trigonal MnFe$_4$Zn (No. 164); r2SCAN; shortest Fe–Fe distance: 2.47 Å; nearest-neighbour bond length d(Mn–Zn): 2.50 Å
cubic Am$_2$Ru$_2$O$_7$ (No. 227); r2SCAN; nearest-neighbour bond length d(Ru–O): 2.02 Å; nearest-neighbour bond length d(Am–O): 2.23 Å
MnPd7Sb2 (I4/mmm); r2SCAN; nearest-neighbour bond length d(Pd–Sb): 2.64 Å; nearest-neighbour bond length d(Mn–Pd): 2.77 Å; shortest Pd–Pd distance: 2.77 Å
Mg5Pt4Ga (P4/mmm); r2SCAN; nearest-neighbour bond length d(Mg–Pt): 2.69 Å; nearest-neighbour bond length d(Mg–Ga): 2.86 Å